Compound	Functional	Remark	Result
Fm-3m Ag(100) on Fm-3m ScN(100)	r2SCAN+rVV10	this method failed a lab check: work of separation	work of separation (WoS) 1.01 J m-2
cubic HoN(100) on a cubic Si(100) substrate	r2SCAN+rVV10	-	work of separation (WoS) 1.39 J m-2; shortest film–substrate distance 1.82 Å; interfacial dipole -2.05 eV
Fm-3m Ag(111) on R-3m RbSmO2(10-14), fit 2	r2SCAN+rVV10	this method failed a lab check: work of separation	work of separation (WoS) 0.658 J m-2
P42/mnm MgF2(101) on Pbcm PbO(100)	r2SCAN+rVV10	-	work of separation (WoS) 0.271 J m-2; shortest film–substrate distance 3.16 Å; interfacial dipole -0.0542 eV
orthorhombic SrSi6N8(010) on a rhombohedral NaHoS2(10-11) substrate	r2SCAN+rVV10	-	work of separation (WoS) 1.31 J m-2; shortest film–substrate distance 2.16 Å; interfacial dipole 1.05 eV
Fm-3m Pt(111) on Pnnm FeAs2(010), fit 4	r2SCAN+rVV10	this method failed a lab check: work of separation	work of separation (WoS) 2.85 J m-2
F-43m ZnSe(100) on I-4 ZnAl2Se4(100)	r2SCAN+rVV10	-	work of separation (WoS) 1.68 J m-2; shortest film–substrate distance 2.34 Å; interfacial dipole 0.391 eV
tetragonal Ca4Sb2O(001) on a rhombohedral Ba2PCl(10-14) substrate	r2SCAN+rVV10	-	work of separation (WoS) 1.01 J m-2; shortest film–substrate distance 2.86 Å; interfacial dipole 1.10 eV
trigonal SrMg2N2(0001) on a cubic CdTe(110) substrate	r2SCAN+rVV10	-	work of separation (WoS) 0.576 J m-2; shortest film–substrate distance 2.26 Å; interfacial dipole -1.55 eV
P4/mmm MnAl(001) on Fm-3m Na2O(111)	r2SCAN+rVV10	this method failed a lab check: work of separation	work of separation (WoS) 0.432 J m-2
orthorhombic TiGe2(010) on an orthorhombic Ag3Sn(100) substrate, lattice match 2	r2SCAN+rVV10	-	work of separation (WoS) 1.80 J m-2; shortest film–substrate distance 2.54 Å; ΔΦ (TiGe2 relative to Ag3Sn) 0.0237 eV
trigonal PtSe2(0001) on a rhombohedral KNO3(11-20) substrate	r2SCAN+rVV10	this method failed a lab check: work of separation	work of separation (WoS) 0.219 J m-2
hexagonal NbN(10-10) on an orthorhombic Ca2Si(100) substrate	r2SCAN+rVV10	this method failed a lab check: work of separation	work of separation (WoS) 1.32 J m-2
F-43m CdSe(100) on I-42m Cu2CdSiTe4(001)	r2SCAN+rVV10	-	work of separation (WoS) 0.861 J m-2; shortest film–substrate distance 2.40 Å; interfacial dipole 0.547 eV
cubic Ba3SnO(100) on a tetragonal Ba2HfS4(001) substrate	r2SCAN+rVV10	this method failed a lab check: work of separation	work of separation (WoS) 0.808 J m-2
orthorhombic LaRhO3(110) on a tetragonal SnO2(101) substrate, lattice match 2	r2SCAN+rVV10	-	work of separation (WoS) 1.86 J m-2; shortest film–substrate distance 2.11 Å; interfacial dipole -2.01 eV
trigonal Nd2O2Se(0001) on a rhombohedral BaNiF6(11-20) substrate	r2SCAN+rVV10	-	work of separation (WoS) 1.28 J m-2; shortest film–substrate distance 1.84 Å; interfacial dipole -2.18 eV
P63/mmc LiO(11-20) on R3c LiTaO3(11-20)	r2SCAN+rVV10	-	work of separation (WoS) 1.77 J m-2; shortest film–substrate distance 1.74 Å; interfacial dipole -1.58 eV
Fm-3m Rh(110) on Pnma Pd3B(001)	r2SCAN+rVV10	-	work of separation (WoS) 3.61 J m-2; shortest film–substrate distance 2.10 Å; ΔΦ (Rh relative to Pd3B) -0.485 eV
cubic BaNbO3(110) on a cubic InP(110) substrate	r2SCAN+rVV10	this method failed a lab check: work of separation	work of separation (WoS) 1.31 J m-2
cubic YNi2(111) on a hexagonal BaAgSb(0001) substrate	r2SCAN+rVV10	this method failed a lab check: work of separation	work of separation (WoS) 1.75 J m-2
cubic Nb(110) on a cubic NbIr3(100) substrate	r2SCAN+rVV10	-	work of separation (WoS) 6.37 J m-2; shortest film–substrate distance 2.66 Å; ΔΦ (Nb relative to NbIr3) -0.352 eV
rhombohedral InF3(10-14) on a tetragonal Ba2HfS4(001) substrate	r2SCAN+rVV10	-	work of separation (WoS) 1.27 J m-2; shortest film–substrate distance 2.44 Å; interfacial dipole 2.46 eV
orthorhombic BaPdS2(110) on a trigonal MgI2(0001) substrate	r2SCAN+rVV10	-	work of separation (WoS) 0.225 J m-2; shortest film–substrate distance 3.55 Å; interfacial dipole 0.0297 eV